When wurtzite-derived Zn2PN3 is calculated with LDA (remark: doubtful: it includes the strain energy of another functional's geometry), the formation energy is -0.70 eV/atom.

We ran HSE06+D3 on mercury chloride (HgCl2) [Pnma] (under biaxial strain of +4.5% in the (100) plane) and found that its calculated band gap is 4.51 eV. In experiments on unstrained HgCl2 (Pnma), the band gap is 4.4 eV.

We ran M08-HX on gallium selenide (GaSe2) [P1] (+1.6% strain applied along the [100] axis) and found that its calculated smallest direct gap is 4.082 eV.

When Al3B4N7 [R3m] (+1% uniaxial strain along [11-20], other dimensions held) is calculated with r2SCAN (remark: doubtful), the mean electron effective mass is 0.42 m_e.